Crystal, Symmetry, Case, Functional, Remark, Result
In2NiPd, "Fm-3m, cubic", -, DFT-PBEsol, -, lowest ω_opt(Γ) (< 0 if imaginary) 98.51 cm-1
AgCuW, "I4mm, tetragonal", "(110) slab, film 13.5 angstroms in thickness", SevenNet-l3i5 (machine-learned potential), -, E_surf 2.12 J m⁻²
Ta8Pd, I4/mmm, "(100) surface, 19.3 Å film", DFT-r2SCAN, -, average nearest-neighbor distance 2.800 Å; slab thickness d between the centres of the outermost atoms 17.57 Å; smallest interatomic separation 2.756 Å
InSnSr2, "P21/m, monoclinic", -, DFT-PBEsol, -, lowest ω_opt(Γ) (< 0 if imaginary) 48.67 cm-1
MoS8TiV2, "Pmm2, orthorhombic", "P replacing S (P_S) (next to 2 Mo and 1 V), 6.25% P-doped", MGGAC, -, mean density of states in a window of roughly ±0.4 eV centred on E_F 0.369 states/eV per atom; spin polarization ratio near the Fermi energy 17.42 %; net spin magnetization integrated over the cell 4.186 Bohr magnetons; maximum local spin moment 1.025 Bohr magnetons
Sr2AuIn3, Cm, -, r2SCAN+SOC, -, mean density of states in a window of roughly ±0.2 eV centred on E_F 0.451 states/eV per atom
GaGeNaS4, "I-4, tetragonal", "B replacing Ge (B_Ge), 1-in-4 replacement", CAM-B3LYP, -, theoretical occupied-unoccupied gap 0.000 eV; net spin magnetization integrated over the cell 1 Bohr magnetons; maximum local spin moment 0.133 Bohr magnetons
Pd4V3, "P6/mmm, hexagonal", "neutral O interstitial (O_i), periodic cell with 28 atoms", DFT-r2SCAN, -, mean density of states in a window of roughly ±0.4 eV centred on E_F 0.773 states/eV per atom
Pt8Sn, "I4/mmm, tetragonal", "(100) slab, film 8.4 angstroms in thickness", DFT-HSE06, -, WF 5.26 eV
Co3Nb2Zn2, "R-3m, rhombohedral", -, DFT-PBEsol, -, polycrystalline shear wave velocity 2.249 km/s; Debye temperature derived from elastic moduli 316.0 K
TeZr, "P-6m2, hexagonal", -, DFT-r2SCAN, -, elastic constant C33 200.2 GPa; elastic constant C44 102.9 GPa; VRH Poisson's ratio 0.252; longitudinal sound velocity v_l (polycrystalline) 4.889 km/s; polycrystalline shear wave velocity 2.816 km/s; Debye temperature derived from elastic moduli 321.5 K
Ge6MoZr2, "C222, orthorhombic", "neutral missing Mo atom (V_Mo), 36-atom supercell, elemental reference states", DFT-r2SCAN, -, E_f 2.54 eV
Ge2IrTi6, "P-62m, hexagonal", "neutral O interstitial (O_i), periodic cell with 27 atoms", DFT (LDA), -, mean density of states in a window of roughly ±0.4 eV centred on E_F 0.948 states/eV per atom
PbGeO4, Pnc2, -, DFT-HSE06, -, theoretical band-gap energy 1.45 eV
AsFrH, "C2/m, monoclinic", "neutral missing H atom (V_H), periodic cell with 36 atoms", DFT-HSE06, -, theoretical occupied-unoccupied gap 0.700 eV; net spin magnetization integrated over the cell 1 Bohr magnetons; maximum local spin moment 0.238 Bohr magnetons
pseudo-hollandite Cr5S8Tl, -, "neutral missing S atom (V_S) (site 2 of 4), periodic cell with 28 atoms", DFT-r2SCAN, not the ground state, net spin magnetization integrated over the cell 32 Bohr magnetons; maximum local spin moment 3.316 Bohr magnetons